Simulation summary

At the r2SCAN+rVV10 on rev-vdW-DF2 geometries level, an ordered monolayer of the thiol C11H22S (R-SH → RS* + H*, R = undec-10-enyl, H* on a surface anion) on bare monoclinic HfO2(001) (3.79 molecules per nm², 1 per cell) (remark: this kind of calculation missed its lab check; such changes were mostly too negative; the surface may rebuild to a lower form) shows a surface-dipole contribution to the work function change on coating (vacuum-level step, no band bending) of -0.16 eV.
At the r2SCAN+rVV10 level, the band of the umbrella of CH3 bonded to O (3 modes per cell) at the reacting site after the step O-H* + Si(nPr)(OMe)3 → O-Si(OMe)3* + C3H8 on (101) surface of α-cristobalite SiO2 with 4.9 Q³ silanols/nm² (computational cell 1.6 nm² in area) (remark: not checked against measurements; the product may have lower forms) shows an IR intensity per cell with the field normal to the surface of 0.7 km/mol.
According to HSE06-D3(BJ)//r2SCAN+rVV10, the etch step (*Ge)2GeBr2 + HCl(g) → (*Ge)GeBr2Cl + *GeH (HCl breaking the Ge-Ge back bond; once the site has reacted with 1 Br2) on Ge(100)-(2×1):Br with one Br per dimer atom (simulation box with 1.28 nm² in-plane area) (remark: not checked against measurements; includes the strain of a crowded layer; one ligand starts as a bridge to another atom; other bonds change too) has a relative energy of the product (separated reactants = 0) of -0.26 eV.
At the r2SCAN+rVV10 with HSE06 band edges + a hydrogenic model with r2SCAN's band mass level, interstitial Al in zinc-blende CdTe [F-43m] (remark: a lower state may be missing; spin-orbit coupling matters here, and is left out; the guest may have taken a host atom's site) shows a trap level Et − Ev (0/+1) of 1.56 eV and a trap depth Ec − Et (0/+1) of 0.01 eV.
According to HISS, H interstitial in 3:1:2 (In:Hf:Zn) amorphous In-Hf-Zn oxide (EF at CBM, ½H2 as reference state, 145-atom structure no. 5) (remark: a learned potential made the glass; the activation energy is too high, to judge by measurements on In-Ga-Zn oxides) has a sum of the lowest formation energy and the long-range migration barrier, charge +1 of 0.84 eV.
According to HSE06 ΔSCF on r2SCAN geometries, a Zn atom (with a share of the trapped electrons; neighbours O at 1.99, 2.00 and 2.17 Å; nearest metal Ga at 2.44 Å; 1.78 Å from the defect) at an O vacancy holding one H (charge -1; as H on metal; the missing O was bonded to 1 Ga and 3 Zn; nearest metals Ga at 1.6 Å, Zn at 1.8 Å, Zn at 2.1 Å, Zn at 2.7 Å and Ga at 3.2 Å) in amorphous Ga-Zn oxide (Ga:Zn = 1:5) (remark: not checked against measurements; a learned potential made the glass; metals trap two of the electrons, and in HSE06 such forms are almost never as stable as charge +1; without the cell's charged background, about 0.2 eV higher per unit of positive charge) has a Zn 2p core-level shift (CLS) from the mean Zn binding energy in the pristine film of -0.02 eV.
At the r2SCAN meta-GGA level, an O vacancy with added H and F near the interface of SiO2 on the polar faces of 4H-SiC (0.9 Å into the amorphous SiO2 from interface 1, the Si face, (0001), of 4H-SiC against SiO2) (remark: one site in one model; one charge is only metastable; its depth differs with its charge; the same calculation in HSE06 missed its lab check) shows an ε(+1/0) − E_VBM, 4H-SiC of -0.29 eV.
According to RPBE//rev-vdW-DF2, N2O* → NO* + N* on Mo(110) already carrying 4.5 × 10¹⁴ N(CH3)2/cm² (slab area 1.12 × 10⁻¹⁴ cm² per cell) (remark: not checked against measurements; an adsorbed state may be short-lived; it may split as it lands; the layer rearranges into a higher form than its reference, and a lower one may exist) has a reaction energy for separately adsorbed reactants and products of -2.18 eV.
According to PBEsol on r2SCAN geometries, Na on V's site in V2N [P-31m] (rich limits set by the pure elements or spontaneous vacancies, ignoring other compounds) (remark: not checked against measurements) has a dissolution energy of Na from bulk Na (V-rich) of 3.69 eV and a dissolution energy of Na from bulk Na (N-rich) of 2.00 eV.
According to r2SCAN+rVV10, wurtzite Al0.75Sc0.25N with hafnium substituted on 6.25% of cation sites and a compensating cation-vacancy concentration of 2.08% of cation sites ((0001) film biaxially strained by 0%, one Al32Sc12Hf3N48 SQS, P reversal in 48 f.u., lowest path found, path unconstrained) has a saddle-point volume per cation site of 22.77 Å³, a c/a (TS) of 1.499 and a calculated band-gap energy (at the transition state) of 2.83 eV.
According to HSE06 hybrid DFT, Pt on Pb's site in tetragonal PbTiO3 [P4mm] (remark: a further charge may be stable; a charge may not be stable) has a highest stable charge state of 4 e.
According to DFT (PBEsol), tetragonal (P42/nmc) HfO2 doped with Ca on 3.12% of the cation sites, with compensating vacancies on 1.56% and uncompensated vacancies on 3.12% of the O sites (zero stress, one Hf31CaO61 special quasirandom structure (SQS)) (remark: not checked against measurements; the tetragonal cell is distorted, and is tetragonal only on average) has a direction-averaged optical permittivity of 5.49.
At the RPBE on r2SCAN+rVV10 geometries level, wurtzite AlN(0001) sandwiched between short-circuited Ru(0001) electrodes (8 cation planes thick, hcp Ru strained to fit the film, abrupt single-domain model, with 1/3 H added for each outermost cation at its top interface) (remark: not checked against measurements; sensitive to the k-mesh) shows a difference in average electron barrier height of the two interfaces (polarization up minus down) of -0.10 eV.
According to PBEsol ΔSCF on r2SCAN geometries, an O atom (bonded to 2 Zr at 2.02 to 2.20 Å and 1 W at 2.09 Å; 2.4 Å from the defect's centre; 1.8 Å into the orthorhombic Hf0.5Zr0.5O2 from the electrode's outer plane that the polarization points towards) at F on O's site (2.4 Å into the orthorhombic Hf0.5Zr0.5O2 from the electrode's outer plane that the polarization points towards) in a stack of W(001)/o-Hf0.5Zr0.5O2/W(001) capacitor with an excess of 6.0 O/nm² (remark: atoms' shifts narrowly missed their lab check; one small model of the interface; the stack has a lower, rebuilt form; the shift's zero is unsure by a few tenths of an eV) has a ΔBE O 1s vs. the mean reference line at 3 to 5.5 Å from the metal in pristine o-Hf0.5Zr0.5O2 of -0.38 eV, an initial-state part of the O 1s shift (relative to the mean line 3 to 5.5 Å from the metal in the orthorhombic Hf0.5Zr0.5O2 without the defect) of 0.21 eV and a final-state (screening) part of the O 1s shift (relative to the mean line 3 to 5.5 Å from the metal in the orthorhombic Hf0.5Zr0.5O2 without the defect) of -0.59 eV.
At the DD-r2SCAN level, a Tc-for-Zn substitution in wurtzite ZnO [#186] (ground-state structure at each charge state q) (remark: not checked against measurements) shows an algebraically smallest eigenvalue of Pij, the elastic dipole tensor, in the +1 charge state with EF at the valence-band edge (positive if the crystal expands) of 4.2 eV, a P2 (principal elastic dipole components ordered P1 ≤ P2 ≤ P3, positive = expansive), q = +1, EF = E_VBM of 11.2 eV and a most positive principal value of the elastic dipole tensor for charge state +1, Fermi level pinned at the VBM (positive for an expansive defect) of 14.7 eV.
At the DFT (PBEsol) level, Zn-substituted rocksalt CaO (4 Zn_Ca per 16-f.u. cell) (single quasirandom supercell with P1 symmetry at zero stress, pseudocubic axes a, b, c from shortest to longest) (remark: the same calculation in PBEsol on the r2SCAN+rVV10 structure missed its lab check; functionals give different space groups) shows a high-frequency dielectric constant along a of 4.24, a high-frequency dielectric constant along b of 4.19 and a high-frequency dielectric constant along c of 4.19.
According to harmonic transition-state theory on RPBE//rev-vdW-DF2, H loss from SiH3N(CH3)2* to give SiH2N(CH3)2* and H* on the Si-terminated (10-12) facet of TaSi2 already carrying 7.9 Br adatoms per nm² (slab area 1.53 × 10⁻¹⁴ cm² per cell) (remark: the surface itself rearranges; an adsorbed state may be short-lived; it may split as it lands; the layer has a lower arrangement that the search missed; the layer rearranges into a higher form than its reference, and a lower one may exist; may include a further rebuilding of the surface; may be too fast, as any rise to the separated fragments isn't counted; the reactant is unbound in this method, so this means little) has a base-10 logarithm of the forward reaction rate constant in s⁻¹ at 200 °C of -12.6, a base-10 logarithm of the forward reaction rate constant in s⁻¹ at 300 °C of -8.6 and a base-10 logarithm of the forward reaction rate constant in s⁻¹ at 400 °C of -5.7.
At the r2SCAN meta-GGA level, wurtzite GaN with Ca on 16.7% of the cation sites and Ti on 16.7% of the cation sites ((0001) film at 0% biaxial strain, one quasi-random Ga32Ca8Ti8N48 cell, lowest unconstrained path found for polarization reversal in 48 formula units) (remark: not checked against measurements) shows a ΔEsw (switching barrier) of 69.8 meV per formula unit.
According to rev-vdW-DF2, the reaction CH3C(C)(O)O* → CH3C(O)O* + C* on Ir(100) (remark: not checked against measurements) has a reaction energy for separately adsorbed reactants and products of -1.44 eV.
At the r2SCAN meta-GGA level, a Zn atom (bonded to 5 O; 3.61 Å from the defect) at interstitial H (charge +1; as a hydroxyl; nearest metals Zn at 2.4 Å, Zn at 2.4 Å, In at 2.5 Å, In at 2.6 Å and In at 2.7 Å) in amorphous mixed oxide of indium, gallium and zinc in the atomic proportions 2:1:3 (remark: such values missed their lab check; a learned potential made the glass) shows a QCC C_Q for Zn-67 of -9.5 MHz and a quadrupole asymmetry parameter η of 0.69.
At the HISS level, a Si dangling bond (backed by two Si and one Ge, a model of the Pb1 centre) with B in place of the Si near the interface of SiO2/Si0.75Ge0.25(001) strained to Si (distance from interface 1 into the Si0.75Ge0.25: 1.0 Å) (remark: one site in one model; one charge is only metastable; the same calculation in HSE06 missed its lab check) shows a thermodynamic charge-state transition energy (0/-1) from the valence band top of Si0.75Ge0.25 of 1.20 eV.
At the DFT (PBEsol) level, W-site Ni at an edge dislocation with b ∥ ⟨100⟩ in W [#229] (dislocation with b = ⟨100⟩ lying along ⟨011⟩ in the (011) slip plane, defect–image distance 8.9 Å along the line) shows a Ni nearest-neighbour distance in bulk of 2.71 Å and a Löwdin partial charge of Ni in bulk material of 0.48 e.
According to B3LYP-D4/C-PCM, the third intermediate in the aqueous cleavage of the Si-N bond of SiF3-NHSi(OH)3 (a cluster model of silicon nitride) by water (3 further explicit waters, in pure water, associative path; at this point: adduct) has a Si–N_LG distance (LG: leaving group) of 2.007 Å, a silicon–oxygen distance in the new bond of 1.645 Å and an angle between the newly formed bond and the leaving-group bond of 92 °.
According to DFT-LDA, wurtzite GaN with Li on 8.33% of the cation sites and P on 8.33% of the cation sites (stress-free, one quasi-random Ga40Li4P4N48 cell, lowest unconstrained path found for polarization reversal in 48 formula units) (remark: not checked against measurements) has a ΔEsw (switching barrier) of 78.1 meV per formula unit.
At the HSE06-D3(BJ)//r2SCAN+rVV10 with a ωB97M-V cluster correction level, the etch step (*Si)Si(OH)3 + H2O2(g) → *Si(OH) + Si(OH)4(g) (H2O2 breaking the last Si-Si back bond; once the site has reacted with 2 H2O) on Si(110), with one H on each top Si atom (1.25 nm² cell) (remark: not checked against measurements) shows an E_ads of the reactant (negative if bound) of -0.50 eV.
At the ωB97M-V//ωB97X-D3(BJ) level, the gas-phase abstraction Sc(Me-amd)Cp2 + CH3 → Sc(CH3NC(CH3)NCH2)Cp2 + CH4 (Me-amd: N,N'-dimethylacetamidinate) (remark: this method missed its lab check on activation energies) shows an enthalpy of the doublet transition state relative to the separated reactants at 298 K of 29.1 kJ mol⁻¹.
According to HSE06 on r2SCAN+rVV10 geometries, polar o-Hf0.25Zr0.75O2 with 6.25% of the cations replaced by La and 1.56% of the O sites left vacant as compensation (fully relaxed, one Zr23Hf7La2O63 SQS, uniform shift-across (SA) switching path through Pbcm, O passing through the cation planes) has a calculated band-gap energy (at the transition state) of 4.99 eV.
According to HSE06 on r2SCAN geometries, an In atom (bonded to 4 O; to 5 O without the defect; 2.21 Å from the defect) at an O vacancy (charge +2; the missing O was bonded to 4 In; nearest metals In at 2.2 Å, In at 2.3 Å, In at 2.4 Å, In at 2.8 Å and Zn at 3.2 Å) in In-Zn-O in the amorphous phase (In:Zn at. ratio 1:1) (remark: such values missed their lab check, which had only other elements; a learned potential made the glass) has an indium-115 quadrupolar coupling C_Q of -304 MHz.
At the G0W0@ωB97X-D3(BJ)//ωB97X-D3(BJ) level, gaseous GaCpMe2 (name: (cyclopentadienyl)dimethylgallium) (remark: not checked against measurements) shows an electron binding energy of occupied level 8, numbered downward from the highest with degenerate levels taken together of 14.5 eV, an electron binding energy of occupied level 9, numbered downward from the highest with degenerate levels taken together of 17.2 eV, an electron binding energy of occupied level 10, numbered downward from the highest with degenerate levels taken together of 17.8 eV, an electron binding energy of occupied level 11, numbered downward from the highest with degenerate levels taken together of 21.7 eV, an electron binding energy of occupied level 12, numbered downward from the highest with degenerate levels taken together of 22.2 eV and an electron binding energy of occupied level 13, numbered downward from the highest with degenerate levels taken together of 25.4 eV.
At the PBEsol ΔSCF on r2SCAN geometries level, a vacant N site neighboring a Zn-for-Al substitution in w-AlN (charge -2, atom: N with 3 Al at 1.83 to 1.86 Å and 1 Zn at 2.08 Å, 2.1 Å from the defect) (remark: such values missed their lab check) shows a N 1s XPS chemical shift relative to the defect-free host of -1.69 eV.
According to r2SCAN + T-matrix and Boltzmann transport, C on O's site in α-Ga2O3 [R-3c] (charge -1, 1 unpaired electron, no free-carrier scattering, 1e20 defects/cm³, averaged over directions) (remark: this method missed its lab check on dopants that give free carriers; leaves out scattering by the defect's spin or reorientation; the change in the bonds probably reaches beyond the atoms calculated) has a lattice thermal conductivity κL at 300 K in the mass-only approximation for defect scattering of 16.3 W/(m·K).
At the r2SCAN molecular dynamics level, one impact of a neutral 25 eV Ar atom on pristine MgO(100) (incident along the normal, on a line that passes 1.09 Å from O at the top and 1.11 Å from Mg at the top, slab at 0 K, at the moment of the greatest force on the projectile) (remark: one trajectory, not a mean) shows a net force on the projectile of 27.4 eV/Å, a projectile–Mg nearest-neighbor distance of 1.67 Å and a depth of the projectile relative to the highest host atom (positive below, negative above) of -1.04 Å.